Simulation summary

crystal; method; remark; electron barrier [eV]; hole barrier [eV]
amorphous Sc2Ti2O7 on monolayer MoS2; r²SCAN with hybrid band edges; "a learned potential made the glass; this method failed its lab check"; 1.314; 1.682
ReSi contact on O-terminated diamond(110); r²SCAN with HSE06 band edges; this method failed its lab check; 3.28; 2.02